At the DFT (PBEsol) level, a thin (010)-oriented layer of TiMo3 (t_film ≈ 9 Å, surface ∥ parent {110}_cubic, outermost Ti → Ta) shows an average nearest-neighbor distance of 2.657 Å, a z_max − z_min of the atomic positions of 6.662 Å and a first-neighbor distance from a substitutional site to the film's host atoms of 2.695 Å.
At the HSEsol+SOC level, Y2PtSi (P21/m) shows a density of electronic states g(E) within roughly 0.2 eV on either side of the Fermi level of 0.215 states/eV per atom.
According to hybrid DFT (HSE06), a Ruddlesden-Popper barium orthostannate(100) slab (I4/mmm) (4.2 Å thick) has an ionization potential (IP) of 5.05 eV.
At the HISS level, a LuCo2Ge2(100) slab (I4/mmm) (3.9 Å thick) (remark: doubtful: it includes the strain energy of another functional's geometry) shows a specific surface energy of 2.06 J m⁻².
According to DFT-LDA, Re substituting for Si (site 1 of 2) in 4H-SiC (P63mc) (1 in 16) (remark: doubtful) has a net spin magnetic moment per cell of 0.001 μ_B and a maximum local spin moment of 0.000 μ_B.
According to hybrid DFT (HSE06), a BaV2F6(11-20) slab (P-31m) (11.0 Å thick) (remark: not the ground state) has an ionization potential (IP) of 4.45 eV.
At the vdW-DF3-opt2 level, V3Ru3Ga2 (R3m) shows a density of electronic states g(E) within roughly 0.2 eV on either side of the Fermi level of 0.663 states/eV per atom.
According to r2SCAN+rVV10, Ta_Cu in chalcopyrite copper gallium diselenide (1/8 substitution) has a net spin magnetic moment per cell of 0.074 μ_B and a maximum local spin moment of 0.063 μ_B.
At the HSE06+D3(BJ) level, a sheet of TaSnS4 (C2/m) (5 layers) shows a calculated band gap of 0.00 eV.
At the PET-MAD-S 1.6 (machine-learned potential) level, BaZn2AlGa4 (Immm) shows a Debye temperature from elastic wave velocities of 264.8 K.
At the DFT-LDA level, Zr4CO (Pnc2) shows a density of electronic states g(E) within roughly 0.4 eV on either side of the Fermi level of 0.772 states/eV per atom.
According to HISS, a thin (10-10)-oriented layer of La3Pt2NiSn3 (film thickness ~13 Å, plane indexed on the ordered lattice, Y replacing the outermost La atoms) has a density of electronic states g(E) within roughly 0.2 eV on either side of the Fermi level of 0.378 states/eV per atom.
According to hybrid DFT (HSE06), Lu_Sc (site 1 of 3) in Sc5RuAu4 (P4/mmm) (dopant: Lu, 10%) has a density of electronic states g(E) within roughly 0.4 eV on either side of the Fermi level of 0.475 states/eV per atom.
According to vdW-DF-cx+SOC, CsCo2S2 (I4/mmm) has a density of electronic states g(E) within roughly 0.2 eV on either side of the Fermi level of 0.800 states/eV per atom, a maximum local spin moment of 0.699 μ_B and a largest magnitude of the atomic orbital moment μL of 0.003 μ_B.
At the DFT (r2SCAN) level, an Y6GaSb2(10-10) slab (P-62m) (21.2 Å thick) shows a density of electronic states g(E) within roughly 0.2 eV on either side of the Fermi level of 1.167 states/eV per atom.
According to hybrid DFT (HSE06), neutral In_Mg in SrMg4In8 (C2/m) (26-atom cell, μi = μi(pure element)) (remark: doubtful: it includes the strain energy of another functional's geometry) has a ΔEf of 0.45 eV.
At the PET-OMat-S (machine-learned potential) level, Mn4ZnGaC2 (P-6m2) (remark: without LO-TO splitting) shows a maximum zone-center phonon frequency (no LO-TO splitting) of 632 cm^-1.
At the hybrid DFT (HSE06) level, Zn4Al3InN4O4 (P1) shows a median optical excitation energy of 9.752 eV.
At the hybrid DFT (HSE06) level, a RhCoNiAl3(11-20) slab (P3m1) (4.1 Å thick) shows a density of electronic states g(E) within roughly 0.2 eV on either side of the Fermi level of 0.355 states/eV per atom, a spin polarisation near the Fermi level of 17.83 % and a maximum local spin moment of 1.689 μ_B.
According to DD-r2SCANH, Pb8SSe6Te (Cmmm) has a calculated widest DOS gap near the Fermi level EF of 0.827 eV and a calculated ε(lowest unoccupied) − ε(highest occupied) of 0.827 eV.
According to LDA (VWN), Y3Al (Pm-3m) has a density of electronic states g(E) within roughly 0.2 eV on either side of the Fermi level of 1.243 states/eV per atom and a Fermi-surface average of vF of 2.909 10⁵ m/s.
At the hybrid DFT (HSE06) level, the (110) surface of RhPt2Pd8 (C2/m) (11.2 Å film) (remark: doubtful: it includes the strain energy of another functional's geometry) shows a specific surface energy of 1.75 J m⁻².
According to hybrid DFT (HSE06), neutral Vac_Ti in TiTa5Pt2 (P-4m2) (32-atom supercell) has a density of electronic states g(E) within roughly 0.4 eV on either side of the Fermi level of 0.517 states/eV per atom.
According to hybrid DFT (HSE06), MgY2Te4 (I41/amd) has a calculated widest DOS gap near the Fermi level EF of 1.267 eV and a calculated ε(lowest unoccupied) − ε(highest occupied) of 1.267 eV.
At the hybrid DFT (HSE06) level, an Y7Pd2Se2(010) slab (Imm2) (7.6 Å thick) (remark: doubtful: it includes the strain energy of another functional's geometry) shows a specific surface energy of 1.40 J m⁻².
At the hybrid DFT (HSE06) level, neutral Vac_Cu (site 1 of 2) in Ti2IrPtCu2Al2 (P-4m2) (32-atom supercell) shows a density of electronic states g(E) within roughly 0.4 eV on either side of the Fermi level of 0.467 states/eV per atom.
According to MACE-MPA-0 (machine-learned potential), V2W5 (C2/m) has a bulk elastic modulus of 322 GPa.
According to DFT (r2SCAN), the (110) surface of Pd2AgSb (Fm-3m) (11.4 Å film) has a work function φ of 4.62 eV.
At the r2SCAN+D3(BJ)-ATM level, InGaS2 (P21/m) shows a cell volume per atom of 27.2 Å^3/atom.
At the MGGAC level, a CsRbO(11-20) slab (R3m) (10.3 Å thick) shows a calculated band gap of 1.15 eV.
At the DFT (r2SCAN) level, neutral Vac_Zr (site 2 of 2) in CaZr3N4 (P63/mmc) (48-atom supercell) shows a density of electronic states g(E) within roughly 0.4 eV on either side of the Fermi level of 0.205 states/eV per atom.
According to r2SCAN+rVV10, a sheet of MnIrCl6 (C2) (1 layer) has an ionization potential (IP) of 6.65 eV.